According to r2SCAN+rVV10, the band of the twist of CH2 bonded to C and N (mixed with the umbrella of CH3 bonded to C; the higher in wavenumber of 2 such; one mode per cell) at the reacting site after the step O-H* + SiMe3(NEt2) → O-SiMe2(NEt2)* + CH4 on a-SiO2 (4.1 OH/nm²) (simulation cell of 1.5 nm²) (remark: one small patch, and a learned potential made the glass; the product may have lower forms) has a share of the named motion in the band of 61 %.